DFT results

hydroxylated monoclinic HfO2(-111), with 2.3 terminal OH and 2.3 bridging OH per nm², surface Hf atom (bonded to 6 O, and to I of the adsorbate; 1.6 Å below the adsorbate-free surface's top heavy atom; one of 3 alike) beside intact adsorbed TiI4, coverage 0.76 per nm² by r2SCAN ΔSCF on r2SCAN+rVV10 geometries (remark: its lab check passed, but had no case like this; its calibration, in a metal, may not carry over; a bond of the surface opens; less sure for a transition metal in a compound) -> BE(Hf 4f7/2) relative to E$_{vac}$ of the surface prior to adsorption (single-line experimental calibration) 21.48 eV